First-principles data

YbNi4Au (F-43m), (110) surface, ending in 2 Ni over YbNi2Au and, on the other side, ending in YbNi2Au over 2 Ni by r2SCAN → mean surface energy 1.78 J/m², mean tensile surface stress averaged over directions 1.5 N/m
Al2 La5 Ru3(1 0 0) surface (I213, #199), outermost layer La, subsurface La2Ru2 and, on the other side, outermost layer 2 La, subsurface Ru by r2SCAN → mean surface energy 1.12 J/m², mean tensile surface stress averaged over directions 0.6 N/m
Al8 Si1(1 0 0) surface (I4/mmm, #139), outermost layer 3 Al, subsurface 3 Al and, on the other side, outermost layer Al2Si, subsurface 3 Al by r2SCAN → mean surface energy 0.99 J/m², mean tensile surface stress averaged over directions 0.8 N/m
Ag2 Hg1 S2 Se2 Sn1(1 1 1) surface (Fmm2, #42), outermost layer half a layer of Hg, subsurface S and, on the other side, outermost layer half a layer of Hg, subsurface Se by r2SCAN+rVV10 → mean surface energy 0.41 J/m², mean tensile surface stress averaged over directions 0.0 N/m
VMo2S4 (C2/m), (100) surface, ending in S over V and, on the other side, ending in S over Mo by r2SCAN → mean surface energy 1.26 J/m², mean tensile surface stress averaged over directions 0.5 N/m
AgBiFe2O6(O2) (P1), (111) surface, ending in half a plane of O over O and, on the other side, ending in O over half a plane of O and FeO by r2SCAN → mean surface energy 0.62 J/m², mean tensile surface stress averaged over directions 1.0 N/m
La1 Ni9 Y2(10-11) surface (R-3m, #166), outermost layer La, subsurface Ni and, on the other side, outermost layer Ni, subsurface Y by r2SCAN → mean surface energy 1.70 J/m², mean tensile surface stress averaged over directions 2.7 N/m
Cu1 La2 S6 Sb1(0 0 1) surface (P21/c, #14), outermost layer La2S2, subsurface 2 S and, on the other side, outermost layer 2 S, subsurface CuSb by r2SCAN → mean surface energy 0.55 J/m², mean tensile surface stress averaged over directions 0.0 N/m
BiMn7O12 (Cm), (11-1) surface, ending in 2 O over Mn4O2 and, on the other side, ending in 2 O over O and Bi by r2SCAN → mean surface energy 1.04 J/m², mean tensile surface stress averaged over directions 2.7 N/m
Y3Si6N11 (P4bm), (111) surface, ending in 2 N over 2 Si and, on the other side, ending in Y over 2 N by r2SCAN → mean surface energy 2.04 J/m², mean tensile surface stress averaged over directions -0.3 N/m
BaAs2 (Pc), (001) surface, ending in As over As and BaAs by r2SCAN+rVV10 → mean surface energy 0.63 J/m², mean tensile surface stress averaged over directions 0.9 N/m
Eu1 Pd2 Si2(1 0 1) surface (I4/mmm, #139), outermost layer Eu, subsurface Pd and, on the other side, outermost layer Pd, subsurface Si by r2SCAN → mean surface energy 1.35 J/m², mean tensile surface stress averaged over directions 0.9 N/m
Mo4Co2C (Fd-3m), (111) surface, ending in 3 Co over 3 Mo and, on the other side, ending in 3 Mo over MoC3 by r2SCAN → mean surface energy 2.61 J/m², mean tensile surface stress averaged over directions 3.7 N/m
Mo1 O6 Sr3(11-20) surface (R-3, #148), outermost layer SrO (out of SrO2), subsurface SrO2, 2 O, 2 Mo, 2 O, SrO2, SrO2 and 2 Sr and, on the other side, outermost layer O (out of SrO2), subsurface 2 Sr by r2SCAN → mean surface energy 0.80 J/m², filled surface states above valence top 0.39 eV, mean tensile surface stress averaged over directions 0.4 N/m
C15 YFe2(1 0 0) surface (Fd-3m, #227), outermost layer Y, subsurface 2 Fe and, on the other side, outermost layer 2 Fe, subsurface Y by r2SCAN → mean surface energy 1.58 J/m², mean tensile surface stress averaged over directions 0.9 N/m
CsCl-type ErAu(1 0 0) surface, outermost layer Er, subsurface Au and, on the other side, outermost layer Au, subsurface Er by r2SCAN → mean surface energy 1.47 J/m², mean tensile surface stress averaged over directions 0.5 N/m
Ag1 Lu1 Sn1(0001) surface (P-62m, #189), outermost layer Lu3Sn, subsurface Ag3Sn2 and, on the other side, outermost layer Ag3Sn2, subsurface Lu3Sn by r2SCAN → mean surface energy 1.40 J/m², mean tensile surface stress averaged over directions 1.5 N/m
Ba5Cr5O14 (P-3m1), (0001) surface, ending in BaO (out of BaO2) over Cr and, on the other side, ending in O (out of BaO2) over Cr by r2SCAN → mean surface energy 1.03 J/m², mean tensile surface stress averaged over directions -0.2 N/m
Cu1 Ga4 Ni1 Sc2(1 0 0) surface (Amm2, #38), outermost layer Ga, subsurface Ga and ScNi and, on the other side, outermost layer ScCu, subsurface Ga by r2SCAN → mean surface energy 1.66 J/m², mean tensile surface stress averaged over directions 0.5 N/m
Co3 Ga1 Ge2(10-11) surface (P6/mmm, #191), outermost layer 2 Co, subsurface Ge and, on the other side, outermost layer Ge, subsurface CoGa by r2SCAN → mean surface energy 1.83 J/m², mean tensile surface stress averaged over directions 1.0 N/m
Ba2 F2 O2 Pd1(1 0 3) surface (I4/mmm, #139), outermost layer F, subsurface Ba and, on the other side, outermost layer O, subsurface F by r2SCAN → mean surface energy 0.72 J/m², mean tensile surface stress averaged over directions 0.8 N/m
Ba3SrIrO6 (R-3c), (02-21) surface, ending in O over O, BaSrO (out of BaSrO2) and O and, on the other side, ending in O (out of BaSrO2) over Ba, Ir, Ba, O, O, BaSrO2 and O by r2SCAN → mean surface energy 1.05 J/m², mean tensile surface stress averaged over directions 0.2 N/m
TiW4B6 (Cmmm), (110) surface, ending in half a plane of B over Ti and, on the other side, ending in half a plane of B over W, B and W by r2SCAN → mean surface energy 3.55 J/m², mean tensile surface stress averaged over directions 4.0 N/m
AlB2-type manganese diboride(0001) surface, outermost layer 2 B, subsurface Mn and, on the other side, outermost layer Mn, subsurface 2 B by r2SCAN → mean surface energy 2.57 J/m², mean tensile surface stress averaged over directions 1.9 N/m
Hf1 O1 Ti2(1 1 0) surface (Cmmm, #65), outermost layer Hf, subsurface Ti and, on the other side, outermost layer Ti, subsurface O by r2SCAN → mean surface energy 2.69 J/m², mean tensile surface stress averaged over directions 1.4 N/m
In1 O1 Sr3(1 0 0) surface (Pm-3m, #221), outermost layer SrIn, subsurface Sr2O and, on the other side, outermost layer Sr2O, subsurface SrIn by r2SCAN+rVV10 → mean surface energy 0.73 J/m², mean tensile surface stress averaged over directions 0.9 N/m
B6 Co21 Ga2(1 1 0) surface (Fm-3m, #225), outermost layer 5 Co, subsurface 2 B and, on the other side, outermost layer Co7Ga2B2, subsurface Co by r2SCAN → mean surface energy 2.49 J/m², mean tensile surface stress averaged over directions 1.8 N/m
Cr2GaC (chromium gallium carbide) (P63/mmc, #194), (10-11) slab, outermost layer Cr, subsurface C and, on the other side, outermost layer Ga, subsurface Cr and C by r2SCAN → mean surface energy 2.00 J/m², mean tensile surface stress averaged over directions 1.7 N/m
Be5 Co1(1 1 0) surface (F-43m, #216), outermost layer CoBe3, subsurface 2 Be and, on the other side, outermost layer 2 Be, subsurface CoBe3 by r2SCAN → mean surface energy 2.40 J/m², mean tensile surface stress averaged over directions 1.0 N/m
Al1 Te4 Y5(1 0 0) surface (I4/m, #87), outermost layer YTe, subsurface YAl and, on the other side, outermost layer Te, subsurface Y by r2SCAN+rVV10 → mean surface energy 0.84 J/m², mean tensile surface stress averaged over directions 0.8 N/m
Tm2Au2In (P4/mbm), (100) surface, ending in In over Au and, on the other side, ending in Au over Tm by r2SCAN → mean surface energy 1.27 J/m², mean tensile surface stress averaged over directions 1.8 N/m
Al2 Ga2 La1(1 0 1) surface (I4/mmm, #139), outermost layer La, subsurface Al and, on the other side, outermost layer Al, subsurface Ga by r2SCAN → mean surface energy 1.10 J/m², mean tensile surface stress averaged over directions 1.1 N/m